Computed values

Within r²SCAN shifted to the HSE06 gap, Ge1 O5 Y2 [P2<sub>1</sub>/c] is found to have a refractive index n (λ → ∞) of 1.85, an ε<sub>inf</sub> of 3.40, a refractive index at 589 nm of 1.87, a long-wavelength birefringence of 0.044, a 589 nm birefringence of 0.045 and an Abbe's number of 50. When Ge1 O5 Y2 (phase not stated) is measured, the refractive index is 1.848. Within r²SCAN shifted to the HSE06 gap, S3 Se1 Zn4 [P-43m] is found to have a refractive index n (λ → ∞) of 2.33, an ε<sub>inf</sub> of 5.42, a refractive index at 589 nm of 2.43, an Abbe's number of 17, a direct absorption onset at α = 1 μm⁻¹ of 3.06 eV and a computed E<sub>onset</sub> − E<sub>g</sub> of 0.02 eV. Mn3(AsO4)(OH)4 [Pnma] was studied in r²SCAN+U shifted to the HSE06 gap, where its refractive index n (λ → ∞) equals 1.78, its ε<sub>inf</sub> equals 3.17, its refractive index at 589 nm equals 1.82, its long-wavelength birefringence equals 0.048, its 589 nm birefringence equals 0.063 and its Abbe's number equals 20. In the lab, Mn3(AsO4)(OH)4 (Pnma) shows a refractive index of 1.801 (flinkite, at 589 nm). Br4 Cs2 V1 [I4/mmm] was studied in r²SCAN+U+rVV10 shifted to the HSE06 gap, where its refractive index n (λ → ∞) equals 1.76, its ε<sub>inf</sub> equals 3.11, its refractive index at 589 nm equals 1.79, its long-wavelength birefringence equals 0.004, its 589 nm birefringence equals 0.003 and its Abbe's number equals 35. Within r²SCAN+rVV10 shifted to the HSE06 gap, Ag2 Rb1 S4 Ta1 [Ama2] is found to have a refractive index n (λ → ∞) of 2.24, an ε<sub>inf</sub> of 5.00, a refractive index at 589 nm of 2.37, a long-wavelength birefringence of 0.083, a 589 nm birefringence of 0.092 and an Abbe's number of 11. As2 Ba1 Ca2 O8 [R-3] was studied in r²SCAN shifted to the HSE06 gap, where its refractive index n (λ → ∞) equals 1.79, its ε<sub>inf</sub> equals 3.20, its refractive index at 589 nm equals 1.81, its long-wavelength birefringence equals 0.002, its 589 nm birefringence equals 0.002 and its Abbe's number equals 54. Within r²SCAN shifted to the HSE06 gap, O1 Pu1 Se1 [P4/nmm] is found to have a refractive index n (λ → ∞) of 4.57, an ε<sub>inf</sub> of 20.8, a refractive index at 589 nm of 3.01, a long-wavelength birefringence of 1.067, a 589 nm birefringence of 0.601 and a direct absorption onset at α = 1 μm⁻¹ of 0.59 eV. Cd1 Cl6 Zn2 [C2/c] was studied in r²SCAN+rVV10 shifted to the HSE06 gap, where its refractive index n (λ → ∞) equals 1.74, its ε<sub>inf</sub> equals 3.04, its refractive index at 589 nm equals 1.77, its long-wavelength birefringence equals 0.064, its 589 nm birefringence equals 0.068 and its Abbe's number equals 40. Within r²SCAN+rVV10 shifted to the HSE06 gap, C<sub>9</sub>H<sub>7</sub>NS<sub>2</sub> [P2<sub>1</sub>/c] is found to have a refractive index n (λ → ∞) of 1.95, an ε<sub>inf</sub> of 3.80, a refractive index at 589 nm of 2.04, a long-wavelength birefringence of 0.470, a 589 nm birefringence of 0.550 and an Abbe's number of 13. Within r²SCAN+rVV10 shifted to the HSE06 gap, Br4 Li1 Pu1 [P2/m] is found to have a refractive index n (λ → ∞) of 1.81, an ε<sub>inf</sub> of 3.28, a refractive index at 589 nm of 1.84, a long-wavelength birefringence of 0.075, a 589 nm birefringence of 0.083 and an Abbe's number of 38. Within r²SCAN+rVV10 shifted to the HSE06 gap, Ba3 P4 Sn2 [P2<sub>1</sub>/c] is found to have a refractive index n (λ → ∞) of 3.00, an ε<sub>inf</sub> of 8.99, a refractive index at 589 nm of 3.79, a long-wavelength birefringence of 0.145, a 589 nm birefringence of 0.342 and a direct absorption onset at α = 1 μm⁻¹ of 1.72 eV. Within r²SCAN+rVV10 shifted to the HSE06 gap, Se12 Te17 [P1] is found to have a refractive index n (λ → ∞) of 3.71, an ε<sub>inf</sub> of 13.8, a refractive index at 589 nm of 4.11, a long-wavelength birefringence of 0.300, a 589 nm birefringence of 0.728 and a direct absorption onset at α = 1 μm⁻¹ of 1.06 eV. Li2 Mn1 O4 Si1 [Pc] was studied in r²SCAN+U shifted to the HSE06 gap, where its refractive index n (λ → ∞) equals 1.67, its ε<sub>inf</sub> equals 2.78, its refractive index at 589 nm equals 1.69, its long-wavelength birefringence equals 0.012, its 589 nm birefringence equals 0.013 and its Abbe's number equals 54. In(TeO3)F [P21/c] was studied in r²SCAN+rVV10 shifted to the HSE06 gap, where its refractive index n (λ → ∞) equals 1.94, its ε<sub>inf</sub> equals 3.74, its refractive index at 589 nm equals 1.98, its long-wavelength birefringence equals 0.139, its 589 nm birefringence equals 0.155 and its Abbe's number equals 30. Within r²SCAN+rVV10 shifted to the HSE06 gap, C<sub>12</sub>H<sub>14</sub>O<sub>2</sub> [P-1] is found to have a refractive index n (λ → ∞) of 1.85, an ε<sub>inf</sub> of 3.44, a refractive index at 589 nm of 1.98, a long-wavelength birefringence of 0.687, a 589 nm birefringence of 0.934 and a direct absorption onset at α = 1 μm⁻¹ of 3.26 eV. NH4YbCl3 [R3] was studied in r²SCAN shifted to the HSE06 gap, where its refractive index n (λ → ∞) equals 1.66, its ε<sub>inf</sub> equals 2.74, its refractive index at 589 nm equals 1.69, its long-wavelength birefringence equals 0.003, its 589 nm birefringence equals 0.002 and its direct absorption onset at α = 1 μm⁻¹ equals 3.13 eV. Within r²SCAN+U shifted to the HSE06 gap, Mg3MnO2(BO3)2 [C2/m] is found to have a refractive index n (λ → ∞) of 1.99, an ε<sub>inf</sub> of 3.97, a refractive index at 589 nm of 2.13, a long-wavelength birefringence of 0.124, a 589 nm birefringence of 0.190 and an Abbe's number of 7.3. Ba2 O5 U1 [C2/c] was studied in r²SCAN shifted to the HSE06 gap + SOC, where its refractive index n (λ → ∞) equals 1.93, its ε<sub>inf</sub> equals 3.73, its refractive index at 589 nm equals 1.97, its long-wavelength birefringence equals 0.079, its 589 nm birefringence equals 0.078 and its Abbe's number equals 32. Br5 Fr1 Rb4 [Immm] was studied in r²SCAN+rVV10 shifted to the HSE06 gap, where its refractive index n (λ → ∞) equals 1.61, its ε<sub>inf</sub> equals 2.60, its refractive index at 589 nm equals 1.64, its long-wavelength birefringence equals 0.002, its 589 nm birefringence equals 0.002 and its Abbe's number equals 38. Within r²SCAN+rVV10 shifted to the HSE06 gap, YAuSe2 [Pmn21] is found to have a refractive index n (λ → ∞) of 2.87, an ε<sub>inf</sub> of 8.23, a refractive index at 589 nm of 3.33, a long-wavelength birefringence of 0.243, a 589 nm birefringence of 0.505 and a direct absorption onset at α = 1 μm⁻¹ of 2.17 eV. Within r²SCAN+U shifted to the HSE06 gap, F5 V1 Zn1 [P2<sub>1</sub>/c] is found to have a refractive index n (λ → ∞) of 1.54, an ε<sub>inf</sub> of 2.37, a refractive index at 589 nm of 1.55, a long-wavelength birefringence of 0.062, a 589 nm birefringence of 0.065 and an Abbe's number of 56. Within r²SCAN+rVV10 shifted to the HSE06 gap, Ce2 Cs1 Cu1 S3 Se1 [Cmcm] is found to have a refractive index n (λ → ∞) of 2.28, an ε<sub>inf</sub> of 5.22, a refractive index at 589 nm of 2.41, a long-wavelength birefringence of 0.101, a 589 nm birefringence of 0.136 and a direct absorption onset at α = 1 μm⁻¹ of 2.55 eV. Ce2 F4 Te1 [R-3m] was studied in r²SCAN+U shifted to the HSE06 gap, where its refractive index n (λ → ∞) equals 2.12, its ε<sub>inf</sub> equals 4.47, its refractive index at 589 nm equals 2.21, its long-wavelength birefringence equals 0.055, its 589 nm birefringence equals 0.052 and its Abbe's number equals 14. Se3 Te1 Zn4 [R3m] was studied in r²SCAN shifted to the HSE06 gap + SOC, where its refractive index n (λ → ∞) equals 2.56, its ε<sub>inf</sub> equals 6.53, its refractive index at 589 nm equals 2.74, its long-wavelength birefringence equals 0.005, its 589 nm birefringence equals 0.040 and its direct absorption onset at α = 1 μm⁻¹ equals 2.00 eV.